First-principles data

Within r2SCAN, the Cr_Ru defect in B20 RuGe (1 in every 16 substituted) is found to have a lattice constant a of 4.855 Å, a mean distance from the doped site to its 13 nearest neighbours of 2.768 Å and a change in volume per atom of 0.035 %.